Computed values

[DFT (r2SCAN)] Ti4Nb3N7 in C2/m, neutral N vacancy (site 4 of 4), 42-atom cell: average outward movement of the atoms coordinating the defect site = 0.052 Å, maximum host-atom displacement Δr_max = 0.129 Å
[hybrid DFT (HSE06)] tetragonal Ru2LaSiAs in I4mm, no. 107, neutral V_Ru, supercell size: 25 atoms, reference: pure elements (remark: doubtful: it includes the strain energy of another functional's geometry): defect formation enthalpy ΔH_f = 2.30 eV
[DFT-PBEsol] stannite SnHgCu2S4, Ag_Hg, 1/4 substitution: calculated E_LUMO − E_HOMO = 0.000 eV
[r2SCAN+SOC] Ti2Ni-type RhHf2, neutral V_Rh, 24 atoms/cell: D(E) averaged from about 0.4 eV below to about 0.4 eV above E_F = 0.836 states/eV per atom
[PET-OMat-S (machine-learned potential)] SrZnIn2Sn in I4mm: arithmetic mean of the Voigt and Reuss shear moduli = 11.05 GPa, VRH-averaged elastic modulus E = 30.19 GPa, second-order elastic constant C11 = 43.62 GPa, second-order elastic constant C12 = 33.53 GPa, second-order elastic constant C13 = 31.37 GPa, second-order elastic constant C33 = 60.85 GPa
[r2SCAN+rVV10] monoclinic ordered AlAs0.5Sb0.5 in Cm, no. 8: D(E) averaged from about 0.4 eV below to about 0.4 eV above E_F = 0.273 states/eV per atom
[r2SCAN+D3(BJ)] orthorhombic PtOF2 in Pca2_1, no. 29: formation energy from the elements = -1.08 eV/atom
[TASK] tetragonal Pd5La2Ge2 in P4/mmm, no. 123, neutral V_Pd (12-fold site), 36 atoms/cell: D(E) averaged from about 0.4 eV below to about 0.4 eV above E_F = 0.407 states/eV per atom